DFT results

Task: estimate the r2SCAN+rVV10 result for an inhibitor layer of (tert-butyl)(dimethylamino)dimethylsilane (bound by SiMe2(tBu)(NMe2) → SiC8H20N* + ½ H2) on clean W(110) (supercell area 1.48 nm², surface density 0.7 molecules per nm²) (remark: its electronic state is in doubt).
Answer: van der Waals surface coverage 0.33, maximum gap diameter, d<sub>max</sub> 7.2 Å and mean height of the topmost atoms of the molecules above the surface 6.8 Å

Task: estimate the r2SCAN+rVV10 result for an inhibitor layer of hexanethiol (bound by HexSH → C6H13S* + ½ H2) on clean Mo(110) (supercell area 1.54 nm², surface density 0.7 molecules per nm²).
Answer: van der Waals surface coverage 0.27, maximum gap diameter, d<sub>max</sub> 8.3 Å and mean height of the topmost atoms of the molecules above the surface 5.0 Å

Task: estimate the r2SCAN+rVV10 result for an inhibitor layer of CF3C2H4SH (bound by CF3C2H4SH → C3H4SF3* + ½ H2) on clean Cu(111) (supercell area 1.48 nm², surface density 0.7 molecules per nm²).
Answer: van der Waals surface coverage 0.21, maximum gap diameter, d<sub>max</sub> 9.0 Å and mean height of the topmost atoms of the molecules above the surface 5.1 Å